{"formula": "ordered InSe0.5S0.5", "case": "Sb_Se defect in a sheet, 1 in every 9 substituted", "xc": "WC", "calculated widest gap near the Fermi level [eV]": 1.349, "calculated gap between filled and empty levels [eV]": 0.000}